Simulation summary

At the HSEsol, of the electrons alone, at long wavelengths level, Tl₂Hg₄AlCl₉ (P1) shows an optical anisotropy Δn of 0.264 and a refractive index of 1.868. At the r2SCAN+rVV10 level, α-silver gallium oxide (R-3m) shows a net magnetic moment μ of 0.0 μB/atom. According to DFT (PBEsol), CaLa₃Si₈ (P6/mmm) has a volumetric mass density of 4.56 g/cm3, an energy above the lowest-energy combination of other phases of 38 meV/atom and a total DOS at the Fermi energy of 0.70 per eV per atom. At the r2SCAN meta-GGA level, a (111)-oriented ordered Hf₀.₅Zr₀.₅Os surface (Fm-3m) shows a surface energy per unit area of 3.0 J m-2. At the r2SCAN meta-GGA level, Sc8Hf3TaN12 (P63/mmc) shows a computed bandgap energy of 0.0 eV. At the HSE06 hybrid DFT level, CsPaO3 (Pm-3m) shows a computed minimum vertical gap between the valence and conduction bands of 4.93 eV. According to Boltzmann equation in PET-MAD, on a structure that the potential relaxed and DFT didn't, BaSc2Te4 (P2/m) (temperature: 300) has a ratio of coherences' conductivity κ_C to total lattice thermal conductivity at 300 K (Boltzmann equation, machine-learned force field) of 4.00 %, a four-phonon scattering fraction for heat-carrying phonons at 300 K (BTE, MLIP) of 6.0 %, a mean free path above which phonons carry half of the heat at 300 K (Boltzmann transport, machine-learned potential) of 18.0 nm, a MLIP lattice thermal conductivity in the a direction at 300 K from the phonon BTE of 2.29 W/m-K, a lattice contribution to the thermal conductivity along b at 300 K (Boltzmann transport, ML interatomic potential) of 2.76 W/m-K and a lattice thermal conductivity along [001] at 300 K obtained by solving the BTE with MLIP force constants of 1.59 W/m-K. According to r2SCAN meta-GGA, Na3(CN2)(N3) (Pm-3m) has a net magnetic moment μ of 0.0 μB/atom. According to r2SCAN with independent particles and HSE06's gap, KIn3Se3 (Pnnm) has a spread in the absorption edge across light polarizations of 0.49 eV, an electronic contribution to the relative permittivity at the independent-particle level of 8.55, a maximum theoretical power conversion efficiency (PCE) of a solar absorber layer 500 nm thick of 29.9 % and a linear absorption coefficient at a wavelength of 589 nm of 11.19 per μm. At the r2SCAN meta-GGA level, pyrite-type magnesium peroxide shows a modulus of rigidity (G) of 94 GPa and a Young modulus of 230 GPa. According to r2SCAN meta-GGA, Cs2Au3Br (P-3m1) has a difference in %R between polarizations (λ = 633 nm) of 34 points. According to r2SCAN+rVV10 with the RPA's correction, a neutral N monovacancy (V_N) in AlTiN₂ (P4/nmm) has a RPA-corrected vacancy formation energy of the most electronegative element of 3.34 eV. According to DD-RSH-CAM with spin-orbit coupling, InGeSiAs (Pmn2₁) has a computed DD-RSH-CAM minimum direct gap minus fundamental gap of 0.13 eV. At the HSE06 hybrid DFT level, MoB₂O₆ (C2) shows an E_f of -2.2 eV per atom. At the r2SCAN meta-GGA level, AgZn₂AlSe₄ (I-42m) shows an E_f of -0.8 eV per atom. According to r2SCAN meta-GGA, Zr5TiN6 (C2/m) (no spin) has a volumetric mass density of 6.97 g/cm3, an E_coh of 7.06 eV per atom and a total DOS at the Fermi energy of 0.353 per eV per atom. At the Eliashberg theory (on r2SCAN's linear response, with PBEsol's spin-orbit correction) level, ZrNbTe (P4/nmm) (spin-orbit: if heavy) shows an isotropic Eliashberg T_c of 6.9 K, a superconducting transition temperature from anisotropic Eliashberg theory in r2SCAN, including any correction for spin-orbit coupling of 8.5 K, an electron-phonon coupling constant of 0.91, a logarithmic average phonon frequency ω_log in r2SCAN, including any spin-orbit correction of 12.4 meV, a Sommerfeld coefficient γ (r2SCAN, SOC-corrected where applicable) of 10.96 mJ/(mol K²) and a clean-limit λ_L (r2SCAN, SOC-corrected where applicable) of 101 nm. According to r2SCAN meta-GGA, TaMoAs₂ (P-6m2) has a volumetric mass density of 10.58 g/cm3, an energy above the lowest-energy combination of other phases of 65 meV/atom, an E_coh of 5.22 eV per atom and a total DOS at the Fermi energy of 0.54 per eV per atom. At the r2SCAN meta-GGA level, a (111)-oriented L21 MnCo₂As surface shows a WF of 4.6 eV. At the r2SCAN meta-GGA level, Sr₂AuSi₃ (Fmmm) shows a volumetric mass density of 5.36 g/cm3, an energy above the lowest-energy combination of other phases of 6 meV/atom, an E_coh of 4.19 eV per atom and a total DOS at the Fermi energy of 0.22 per eV per atom. According to r2SCAN+rVV10, CsTl₃Mn₂Sn₂Te₈ (P222) has an E_f of -0.5 eV per atom. At the r2SCAN meta-GGA level, a (210)-oriented MnFe₂Co surface (F-43m) shows a surface energy per unit area of 2.2 J m-2. According to r2SCAN meta-GGA, CaPr₂ErZn₂ (P4/mmm) has a V/N of 29 Å³/atom. At the HSE06 hybrid DFT level, Ba₃SrGa₃Al₃O₁₂Te (P1) shows a κ_L along a at 300 K (HSE06, BTE) of 1.23 W/m-K, a lattice contribution to the thermal conductivity along b at 300 K (Boltzmann transport, HSE06 hybrid functional) of 1.21 W/m-K, a lattice part of the thermal conductivity parallel to c at 300 K (Boltzmann transport theory, HSE06 hybrid DFT) of 1.24 W/m-K, a mean free path above which phonons carry half of the heat at 300 K (Boltzmann transport, HSE06) of 35.2 nm, an average lattice thermal conductivity without isotope scattering at 300 K from the Boltzmann transport equation using HSE06 of 1.26 W/m-K and a relative contribution of four-phonon processes to the scattering of heat-carrying modes at 300 K, from the Boltzmann transport equation with HSE06 of 12.9 %.